{"compound": "La2O5Se", "space_group": "No. 7", "method": "r²SCAN", "average volume per atom [Å³/atom]": 16.9}
{"compound": "VLi4Te3O12", "space_group": "No. 3", "method": "r²SCAN", "average volume per atom [Å³/atom]": 11.1}
{"compound": "Bi2SnIn6", "space_group": "No. 12", "method": "r²SCAN+rVV10", "average volume per atom [Å³/atom]": 28.2}
{"compound": "ZnIr3Ni4", "space_group": "No. 12", "method": "r²SCAN", "average volume per atom [Å³/atom]": 12.4}